Calculated properties

Q: What does BEEF-vdW give for ordered W₀.₇₅Mo₀.₂₅SO (Pm) (-3% [100] uniaxial strain, lateral dimensions fixed)?
A: The energy relative to the unstrained cell is 14.89 meV/atom and the uniaxial stress, positive in tension is -10.00 GPa.

Task: estimate the r2SCAN+SOC result for Cu₆SnWSe₄S₄ (Imm2) (+2.4% (010) biaxial strain).
Answer: energy relative to the unstrained cell 7.335 meV/atom and mean in-plane stress, positive in tension 2.285 GPa

Task: estimate the SevenNet-0 (machine-learned potential) result for Li2GeSe2Te (Imm2) (+1.5% biaxial strain in the (001) plane).
Answer: energy relative to the unstrained cell 1.041 meV/atom and mean in-plane stress, positive in tension 0.417 GPa

Q: What does SevenNet-0 (machine-learned potential) give for ordered In₀.₂₅Al₀.₇₅P₀.₅As₀.₅ (R3m) (+2% (0001) biaxial strain, out-of-plane dimension fixed)?
A: The energy relative to the unstrained cell is 9.285 meV/atom and the mean in-plane stress, positive in tension is 3.022 GPa.

Q: What does GGA-PBEsol give for ilmenite-type MgGeO3 (R-3) (+0.5% uniaxial strain along [0001])?
A: The energy relative to the unstrained cell is 0.143 meV/atom and the uniaxial stress, positive in tension is 1.310 GPa.

Q: What does LDA give for hexagonal GaN ([11̄00], [112̄0] shear strain component = +4.5%)?
A: The energy relative to the unstrained cell is 7.758 meV/atom and the shear stress is 4.936 GPa.

Q: What does r²SCAN give for RbK₂TlBr₄ (P2/m) (+3.6% (001) biaxial strain)?
A: The energy relative to the unstrained cell is 5.290 meV/atom and the mean in-plane stress, positive in tension is 0.607 GPa.

Task: estimate the PET-OMat-S (machine-learned potential) result for Cd3ZnS3Te (P3m1) (+3% biaxial strain in the (0001) plane).
Answer: energy relative to the unstrained cell 10.37 meV/atom and mean in-plane stress, positive in tension 2.034 GPa

Q: What does HSE12s give for Ti2FeIr2PdAl2 (P-4m2) (+2% biaxial strain in the (001) plane) (remark: doubtful)?
A: The energy relative to the unstrained cell is 5.029 meV/atom and the mean in-plane stress, positive in tension is 1.589 GPa.

Q: What does vdW-DF give for Ca₂SnF₈ (C2/m) ([010], [001] shear strain component = +0.75%)?
A: The energy relative to the unstrained cell is 0.022 meV/atom and the shear stress is 0.077 GPa.

Task: estimate the rVV10 result for ZrSn₂S₂Se₄ (P3m1) (ε_[0001] = +2.4%, uniaxial).
Answer: energy relative to the unstrained cell 1.357 meV/atom and uniaxial stress, positive in tension 0.675 GPa

Q: What does r²SCAN give for MgBeSn₂P₂As₂ (P1) (+2% (001) biaxial strain)?
A: The energy relative to the unstrained cell is 5.530 meV/atom and the mean in-plane stress, positive in tension is 1.834 GPa.

Q: What does GGA-PBEsol give for OsSi₄P₄ (P1) (ε_[010] = -1.5%, uniaxial)?
A: The energy relative to the unstrained cell is 2.507 meV/atom and the uniaxial stress, positive in tension is -3.189 GPa.

Task: estimate the Stillinger-Weber (force field) result for HgZnCdSe₃ (Cc) (ε_[010] = +1%, uniaxial).
Answer: energy relative to the unstrained cell 0.539 meV/atom and uniaxial stress, positive in tension 0.668 GPa

Task: estimate the PET-OMat-S (machine-learned potential) result for B19 WIr (Pmma) (+0.75% (100) biaxial strain).
Answer: energy relative to the unstrained cell 3.067 meV/atom and mean in-plane stress, positive in tension 4.363 GPa

Q: What does PBEsol+D3 give for ordered Mg₀.₇₅Cd₀.₂₅O (Pmmm) (+1.5% [100] uniaxial strain, lateral dimensions fixed)?
A: The energy relative to the unstrained cell is 1.959 meV/atom and the uniaxial stress, positive in tension is 4.061 GPa.

Task: estimate the PET-OMAD-S (machine-learned potential) result for SiC (I2₁2₁2₁) (+1% (001) biaxial strain, out-of-plane dimension fixed).
Answer: energy relative to the unstrained cell 2.706 meV/atom and mean in-plane stress, positive in tension 3.932 GPa

Q: What does AM05 give for MgGeN2 (R3m) (+1% uniaxial strain along [0001], other dimensions held)?
A: The energy relative to the unstrained cell is 1.164 meV/atom and the uniaxial stress, positive in tension is 2.797 GPa.

Task: estimate the r²SCAN result for BaSnF₆ (Fm3̄m) (-0.8% (001) biaxial strain).
Answer: energy relative to the unstrained cell 1.166 meV/atom and mean in-plane stress, positive in tension -1.019 GPa

Task: estimate the PET-OMat-S+D3(BJ) (machine-learned potential) result for Rb₂Zn₂OSe₂ (C2/m) (ε_[100] = -2%, uniaxial).
Answer: energy relative to the unstrained cell 2.512 meV/atom and uniaxial stress, positive in tension -1.706 GPa

Task: estimate the GGA-PBEsol result for SbNO (Cc) (-0.5% (001) biaxial strain).
Answer: energy relative to the unstrained cell 0.075 meV/atom and mean in-plane stress, positive in tension -0.118 GPa

Task: estimate the r2SCAN+rVV10 result for GeSb₂Se₄ (R3̄m) (-2.25% [0001] uniaxial strain, lateral dimensions fixed).
Answer: energy relative to the unstrained cell 2.063 meV/atom and uniaxial stress, positive in tension -1.206 GPa

Task: estimate the r²SCAN result for Be₃Zn₂SeTe₄ (R3m) (ε_[112̄0] = -0.75%, uniaxial).
Answer: energy relative to the unstrained cell 0.383 meV/atom and uniaxial stress, positive in tension -0.693 GPa

Task: estimate the r²SCAN result for Al₄CO₄ (Cmc2₁) (ε_[010] = +2%, uniaxial).
Answer: energy relative to the unstrained cell 2.024 meV/atom and uniaxial stress, positive in tension 2.643 GPa